substitutional Si on an Al site at the metastable Al-terminated θ-CuAl2(001)/Ta-terminated WC-type TaN(0001) coincidence interface (1 solute per 1.08 nm², 3:15 surface unit cell match, twist angle 15°, TaN strain 0.1% and -3.7%) was studied in DFT (r2SCAN) (remark: not checked against measurements; an idealized interface, with no sites tried inside the TaN; the clean interface may be only metastable; the fracture surfaces are metastable; the host has moments that may be an artifact; the conductor would break within itself first), where its segregation energy at the TaN fracture surface relative to substitutional solute in bulk CuAl2 (negative if favourable) equals -1.18 eV.